Calculated properties

CoIr3Sb4TeSe3 [#146] / vdW-DF (remark: doubtful: it includes the strain energy of another functional's geometry) / ΔH_mix relative to Ir4Sb4TeSe3 (R3) and Co4Sb4TeSe3 (R3) 8.358 meV/atom
Co3IrSb4TeSe3 [#146] / revPBE0 (remark: doubtful: it includes the strain energy of another functional's geometry) / ΔH_mix relative to Ir4Sb4TeSe3 (R3) and Co4Sb4TeSe3 (R3) -1.200 meV/atom